compound & case & method & remark & quadrupole coupling C_Q of ¹⁷O [MHz] \\
\hline
amorphous In-Ga-Zn oxide (In:Ga:Zn = 2:1:2) & O atom (bonded to 2 In and 2 Zn; 2.67 Å from the defect) at an O vacancy (charge 0; the missing O was bonded to 2 In and 1 Zn; nearest metals In at 1.9 Å, Zn at 2.3 Å, Zn at 2.6 Å, In at 2.7 Å and Zn at 3.2 Å) & HSE06 on r2SCAN geometries & such values missed their lab check; a learned potential made the glass; it may ionize in a larger cell & 3.45 \\
amorphous multicomponent oxide with In, Ga and Zn cations in a mole ratio of 5:1:6 & O atom (bonded to 1 In and 3 Zn; 3.40 Å from the defect) at an O vacancy holding two H (charge +2; as one H on metal and a hydroxyl; the missing O was bonded to 1 In and 2 Zn; nearest metals Zn at 1.9 Å, Zn at 2.0 Å, In at 2.2 Å, Zn at 2.7 Å and Zn at 3.1 Å) & HSE06 on r2SCAN geometries & such values missed their lab check; a learned potential made the glass & 2.20 \\